{"compound": "Mo(N(CH3)2)4 adsorbed on Mo(321) precovered with 3.0 N(CH3)2 per nm²", "system": "1.67 nm² surface supercell", "method": "optB88-vdW//rev-vdW-DF2", "remark": "the same calculation in rev-vdW-DF2 missed its lab check on clean surfaces", "adsorption energy, with more negative values meaning stronger binding [eV]": -2.09}
{"compound": "HfZrO₄ (HZO)", "space_group": "Pc, No. 7", "system": "silicon atom occupying a hafnium lattice site neighboring a silicon atom occupying a hafnium lattice site (SiHf–SiHf), polar orthorhombic phase, Hf and Zr in alternate (001) planes, charge +1, spin 1/2, about C1 symmetry, nucleus: O with 1 Si at 1.75 Å and 2 Zr at 2.18 to 2.32 Å, 2.21 Å from the atom with the most spin", "method": "HSE", "remark": "a lower, rearranged state exists", "p-orbital spin population in the atom's PAW sphere [electrons]": 0.207}
{"compound": "low quartz (silica)", "system": "hafnium atom occupying a silicon lattice site neighboring hydrogen at an interstitial site (Hf_Si–Hᵢ), lowest-energy configuration for each charge state", "method": "r²SCAN", "remark": "not checked against measurements", "minimum principal component of the elastic dipole tensor, charge state +1, Fermi level at the valence band maximum (positive for expansion) [eV]": -1.4, "intermediate principal value of the force dipole tensor (elastic dipole, positive for dilation of the crystal) in the +1 charge state, EF at the valence band top [eV]": 5.0, "highest elastic dipole principal value for the defect with charge +1, Fermi level at the top of the valence band (expansion positive) [eV]": 9.0}
{"compound": "GaF₃(011̄2) with a single GaF₃ unit added", "system": "ligand transfer F* + Hhfac → hfac* + HF, which hands hfac to the added Ga atom (originally bonded to 6 F), surface unit cell of 2.01 nm²", "method": "transition-state theory on rev-vdW-DF2//r2SCAN+rVV10", "remark": "r2SCAN+rVV10 missed its lab check on barriers; a bond has opened before the start, over an unknown barrier; a lower path may exist; a surface atom is also pulled from its site; the barrier may be largely the molecule's release from another site", "log10 of the unimolecular rate constant in s⁻¹ at 150 °C, adsorbed state to transition state": 7.5, "log10 of the unimolecular rate constant in s⁻¹ at 250 °C, adsorbed state to transition state": 8.7, "log10 of the unimolecular rate constant in s⁻¹ at 350 °C, adsorbed state to transition state": 9.6}
{"compound": "zircon (ZrSiO₄)", "system": "cobalt at an interstitial site (Coᵢ)", "method": "r²SCAN", "Q_Bader(Co), q = +3 [e]": 1.41, "Q_Bader(Co), q = +1 [e]": 0.85, "Q_Bader(Co), q = 0 [e]": 0.37, "Q_Bader(Co), q = -1 [e]": -0.23, "Q_Bader(Co), q = -3 [e]": -0.52}
{"compound": "clean (1̄11) face of ZrO₂ in the monoclinic phase", "system": "F atom (bonded to C, and to Zr of the surface) of intact adsorbed CF4, adsorbate coverage of 0.75 per nm²", "method": "r2SCAN ΔSCF on r2SCAN+rVV10 geometries", "remark": "not checked against measurements", "ΔBE(F 1s) vs. F bonded to C in CF₄(g) [eV]": -0.61, "F 1s binding-energy shift excluding final-state relaxation, relative to F bound to C in gaseous CF₄ [eV]": 1.01, "screening contribution to the F 1s binding energy shift with respect to F bound to C in gaseous CF₄ [eV]": -1.62}
{"compound": "a-InGaZnO (In:Ga:Zn = 2:3:1)", "system": "In atom (neighbours O at 2.11, 2.12, 2.12, 2.14, 2.25 and 2.29 Å; nearest metal Zn at 2.79 Å), defect-free quenched configuration #3", "method": "r²SCAN", "remark": "not checked against measurements; a learned potential made the glass", "In 1s BE shift (initial state only) vs. mean In BE of the defect-free film [eV]": -0.18}
{"compound": "an O vacancy with added H near the interface of orthorhombic Hf0.5Zr0.5O2(100) on amorphous SiO2", "system": "1.8 Å into the orthorhombic Hf0.5Zr0.5O2 from interface 1", "method": "HISS", "remark": "one site in one model; the passivant doesn't stay bonded at the defect; a nearby site is lower; a lower state of another sort isn't counted; includes a wider rearrangement of the stack; its depth differs with its charge; the same calculation in HSE06 missed its lab check", "trap level Et(+3/+1) referenced to EV of orthorhombic Hf₀.₅Zr₀.₅O₂ [eV]": 4.10}
{"compound": "a-InGaZnO (In:Ga:Zn = 1:4:1)", "system": "O atom (bonded to 2 Ga and 2 Zn; 2.98 Å from the defect) at an O vacancy (charge +2; the missing O was bonded to 2 Ga and 1 Zn; nearest metals Zn at 2.0 Å, Ga at 2.4 Å, Ga at 3.0 Å, Zn at 3.5 Å and In at 3.6 Å)", "method": "LAK on r2SCAN geometries", "remark": "such values missed their lab check; a learned potential made the glass", "C_Q (e²qQ/h) of ¹⁷O [MHz]": 3.08}
{"compound": "monoclinic gallium oxide", "system": "aluminum atom occupying a gallium lattice site neighboring a titanium atom occupying a gallium lattice site (AlGa–TiGa), charge 0, spin 1/2, on the Ga site with 6 O at a mean 2.00 Å and the Ga site with 6 O at a mean 2.00 Å, about C1 symmetry, nucleus: O with 2 Ga at 1.82 to 1.93 Å and 1 Ti at 2.01 Å, 2.01 Å from the atom with the most spin", "method": "HSE", "remark": "the sign means little, as η is near 1", "¹⁷O quadrupolar coupling constant CQ [MHz]": -3.87, "EFG asymmetry parameter η": 0.91}
{"compound": "decomposition of CH₃N* into CH₃* and N* over Ni/Si-terminated NiSi(010) (lattice constants ordered b < a < c)", "method": "r2SCAN+rVV10//rev-vdW-DF2", "remark": "not checked against measurements", "reaction energy with each species adsorbed separately [eV]": -0.58}
{"compound": "C-doped InAlP₂ (P-4m2, 1.4×10²¹ cm⁻³, 12.5% of Al sites substituted)", "system": "ordered alloy host, neutral periodic dopants, undoped r2SCAN lattice kept, Wyckoff site symmetry m, no SOC", "method": "TASK on r2SCAN geometries", "remark": "not checked against measurements; the band edge that is followed isn't the host's outermost in this method", "computed undoped band-gap energy Eg0 [eV]": 2.575}
{"compound": "(2×2) GaAs(100) capped by As dimers, one H per dimer", "system": "etch step *Ga + *AsH + HF(g) + HF(g) → *Ga-F + *AsH-H + HF(g) (HF splitting its H-F bond over Ga and AsH, with a second HF as the proton's relay), surface unit cell of 1.28 nm²", "method": "r2SCAN+rVV10", "ZPE(TS) − ZPE(adsorbed state) [eV]": -0.11, "ZPE correction to the transition-state energy (vs. separated reactants) [eV]": 0.01, "ZPE correction to the co-adsorption energy of the two molecules in the pre-reaction state [eV]": 0.12, "ZPE correction to the reaction energy (separated reactants → separated products) [eV]": -0.02}
{"compound": "the reaction Al(CH2CHCH2)Cl* → Al(CH2CHCH2)* + Cl* on Al-terminated NiAl(100)", "method": "harmonic transition-state theory on rev-vdW-DF2", "remark": "this method missed its lab check on barriers", "log10 of the forward rate coefficient in s⁻¹ at 200 °C": 9.6, "log10 of the forward rate coefficient in s⁻¹ at 300 °C": 10.1, "log10 of the forward rate coefficient in s⁻¹ at 400 °C": 10.5, "log10 kb (s⁻¹ per site, unit coverages) at 300 °C": 8.5}
{"compound": "aqueous Si-Cl scission on post-halogen-etch Si (Si(SiH₃)₃-Cl cluster) with F⁻ as the attacking species", "system": "cluster-continuum, 1 added explicit waters, etchant at 1 M, addition–elimination via an adduct", "method": "ωB97M-V/SMD//B3LYP-D4", "remark": "this method missed its lab check; rough, as its top isn't a saddle; with so few waters the barrier may be far off", "Gibbs free energy barrier at 25 °C (largest rise from the reactants or any preceding minimum) [kJ mol⁻¹]": 22.3, "decadic logarithm of the Eyring–Polanyi rate per bond in s⁻¹ at 25 °C with etchant at 1 mol dm⁻³": 8.9, "decimal logarithm of the second-order Eyring rate coefficient per bond in dm³ mol⁻¹ s⁻¹ at 25 °C and infinite dilution": 8.9}
{"compound": "bare bixbyite In2O3(111)", "system": "Cl atom (in Cl3Ti; bonded to Ti, and to In of the surface) of reacted TiCl4 (split into Cl3Ti (on In and O) and Cl (on In)), coverage 0.56 per nm²", "method": "r2SCAN on r2SCAN+rVV10 geometries", "remark": "other products may be lower", "initial-state Bader charge of Cl (no core hole) [e]": -0.64, "net Bader charge of the core-ionized chlorine atom, core-hole charge included [e]": 0.04, "gain in QTAIM electron population of the adsorbate due to the core hole (exaggerates the charge transfer)": 0.28}